DFT results

formula & system & theory & remark & Gibbs energy of reaction at 25 °C [kJ/mol] \\
\hline
the aqueous reaction Si(NH2)3(NHSiH3) + H2O → NH3 + Si(OH)(NH2)2(NHSiH3) & undissociated molecules at 1 mol/L in pure water, no explicit solvent & DLPNO-CCSD(T)/CBS//B3LYP-D4 plus ωB97M-V/SMD solvation & checked against only a few measurements & -50.2 \\